## InP [F-43m, No. 216], S dopant on the P sublattice at the In-core Lomer dislocation (pure edge), Burgers vector 1/2⟨110⟩, line along ⟨110⟩, glide plane (001), core structure: 5/7 ring, one defect per 16.7 Å of line
DFT (r2SCAN) results
remark: the crystal between the cell's cores is strongly sheared
nearest-neighbour distance of S in the bulk, charge state +1: 2.65 Å
Löwdin charge of S in the bulk, charge state +1: -0.28 e

## TaN [P-6m2, No. 187], substitutional Be on the Ta site (Be_Ta), element-rich limits at μ_i = μ_i(pure element) or where a vacancy formation energy reaches zero, other compounds neglected
optB86b-vdW on r2SCAN geometries results
remark: not checked against measurements
solution energy of Be under Ta-rich conditions, relative to bulk Be: 3.43 eV
solution energy of Be under N-rich conditions, relative to bulk Be: 0.76 eV

## amorphous HfO2 with 6.7 OH per nm², then modified (added HCl: 0.8 per nm²), recoil ejection of Cl from the surface, single trajectory, Cl bonded to 1 surface Hf atom and 1.27 Å lower than the highest atom, given 6.928 eV of kinetic energy along the outward normal, 1.19 nm² supercell, T = 0 K
r2SCAN molecular dynamics results
remark: a learned potential made the glass
attractive force drawing Cl back to the surface after 8.7 fs: 1.22 eV/Å
attractive force drawing Cl back to the surface after 17.7 fs: 1.29 eV/Å
attractive force drawing Cl back to the surface after 26.7 fs: 1.10 eV/Å
attractive force drawing Cl back to the surface after 35.7 fs: 0.94 eV/Å
attractive force drawing Cl back to the surface after 46.2 fs: 0.84 eV/Å
attractive force drawing Cl back to the surface after 56.7 fs: 0.75 eV/Å

## one NH3 molecule on free-standing monolayer h-BN with a 16-atom hole (four rings, fused as in pyrene) whose 10 rim atoms each carry one H, the relaxed defect's two sides differ, and one is called the upper, in its physisorption well on the upper side on the way in
r2SCAN+rVV10 results
maximum atomic displacement in the sheet: 0.50 Å
total m_spin: 0.00 μ_B